First-principles data

AuInSn2 in I4/mmm by HSE06 -> near-Fermi-level density of states (DOS, window half-width ≈ 0.2 eV) 0.345 states/eV per atom
Se2TeZn3 in Imm2 by WC -> cell volume per atom 24.1 Å³ per atom
ordered Mg0.4Zn0.6Te in I4/mmm by r²SCAN -> calculated density 5.930 g/cc, nearest-neighbor distance averaged over all atoms 2.875 angstrom, length of lattice vector a 4.108 angstrom, length of lattice vector c 29.29 angstrom, average nearest-neighbor distance at the 6-coordinate Te site 2.913 angstrom
Ba2Cu6Ga3Sr in C2/m by r2SCAN+SOC (remark: doubtful) -> near-Fermi-level density of states (DOS, window half-width ≈ 0.4 eV) 0.537 states/eV per atom
GaLiPdZr in I-4m2 by PET-OMat-S+D3(BJ) (machine-learned potential) -> cell volume per atom 15.3 Å³ per atom
HfSSe7Sn3 in P3m1 by PET-OMat-S+D3(BJ) (machine-learned potential) -> formation enthalpy -0.63 eV/atom
ordered Cd0.5Hg0.5S0.75Te0.25 in Pc by HISS -> electron effective mass m* 0.12 m_e
Ag2BeGeSeTe3 in P1 by PBEsol -> formation enthalpy -0.15 eV/atom
ordered Mg0.75Zn0.25Se0.5Te0.5 in R3m by PET-OMat-S (machine-learned potential) -> C44 13.41 GPa, Poisson's ratio ν_H in the Hill approximation 0.330, longitudinal sound velocity v_l (polycrystalline) 3.968 km/s, transverse elastic wave velocity in the polycrystal 1.999 km/s, Debye temperature from elastic constants 216.1 K
CrLu2O6 in I-42m by HSE06 (remark: without LO-TO splitting) -> highest Γ-point phonon frequency 1005 cm-1
La2Zr2O5Te2 in I4/mmm, at 6 GPa by CAM-B3LYP -> calculated smallest valence-to-conduction band gap at the same k-point 4.176 eV
ordered CdS0.25Te0.75 in Amm2 by PBEsol (remark: without LO-TO splitting) -> highest Γ-point phonon frequency 242 cm-1
Ba3HfO9Zr2 in P-3m1 by MACE-MPA-0 (machine-learned potential) (remark: without LO-TO splitting) -> highest Γ-point phonon frequency 744 cm-1
ordered PtSe1.5Te0.5 in P3m1, +2% uniaxial deformation along [1-100], cell otherwise fixed by r2SCAN+D3(BJ) -> nearest-neighbor distance averaged over all atoms 2.564 angstrom, shortest bond length from Se to its first coordination sphere 2.539 angstrom, maximum distance from Se to its first-shell neighbors 2.583 angstrom
antiperovskite AlCGd3, -3.6% equibiaxial strain in (001) by HSEsol -> lowest optical phonon frequency at Γ (imaginary shown as negative) -257.7 cm-1
CoO2Se2Sr2Zn in P3m1, under uniaxial strain of -1.5% in the [11-20] direction by HSE06 (remark: not the ground state) -> maximum site-projected spin moment 2.464 μB, strain-induced change in total energy 1.222 meV per atom, σ (uniaxial, tension positive) -1.265 GPa
ordered W0.5Mo0.5Pt in P4/mmm by r²SCAN -> lowest optical phonon frequency at Γ (imaginary shown as negative) 91.37 cm-1
Cl2HgMn in C2/m, +0.8% equibiaxial strain in (010) by TASK -> calculated E_gap 2.61 eV
ordered Pd3AuMg1.5Cd0.5 in I4mm, at the lattice parameters of Pd6Au2Zn3Cd by r²SCAN -> lowest optical phonon frequency at Γ (imaginary shown as negative) 80.49 cm-1
Ba3BrCl5 in Amm2 by r²SCAN -> electron effective mass m* 0.63 m_e
BaNb2O8Ti in P-3m1, under uniaxial strain of +1.5% in the [11-20] direction by r²SCAN -> strain-induced change in total energy 1.044 meV per atom, σ (uniaxial, tension positive) 1.330 GPa
CoIn4 in Pm-3m by HISS+SOC -> near-Fermi-level density of states (DOS, window half-width ≈ 0.2 eV) 0.291 states/eV per atom
Cs2I3Rb in P-3m1, at the lattice parameters of Cs2RbBr3 by HSE06 -> calculated smallest valence-to-conduction band gap at the same k-point 5.256 eV
NiPt2Ru3 in P4/mmm by SCAN -> near-Fermi-level density of states (DOS, window half-width ≈ 0.2 eV) 1.133 states/eV per atom
ordered AlAs0.2Sb0.8 in I-4, at p = 0.5 GPa by r²SCAN -> relative volume change -0.825 %
F6GaInMn in P312, -1.5% equibiaxial strain in (0001) by r²SCAN (remark: without LO-TO splitting) -> highest Γ-point phonon frequency 511 cm-1
HfTiNbC3 in I4mm by PBEsol+DMFT -> calculated E_gap 0.00 eV
C2PSV4 in P-6m2 by r2SCAN+SOC -> near-Fermi-level density of states (DOS, window half-width ≈ 0.2 eV) 0.544 states/eV per atom
Au2MgSc in P4/mmm by r²SCAN -> formation enthalpy -0.76 eV/atom
Pt2CoNiCu2Al4 in Cm by WC (remark: doubtful: it includes the strain energy of another functional's geometry) -> formation enthalpy -0.46 eV/atom
famatinite-type AsCu3Se4 by PET-OMAD-S (machine-learned potential) (remark: without LO-TO splitting) -> highest Γ-point phonon frequency 225 cm-1
ordered Sc2Se1.5S0.5Te in C2 by HSE06 -> calculated smallest valence-to-conduction band gap at the same k-point 1.893 eV